First-principles data

At the DFT-LDA level, tetragonal NiCuAl$_2$ (space group P4mm) (remark: doubtful: it includes the strain energy of another functional's geometry) shows an E$_f$ of -0.3 eV/atom.
At the r²SCAN level, 3C-SiC (space group F$\bar{4}$3m) (+2% biaxial strain in the (111) plane) shows a strain-induced change in total energy of 14.56 meV/atom and an average in-plane stress (tensile positive) of 11.34 GPa.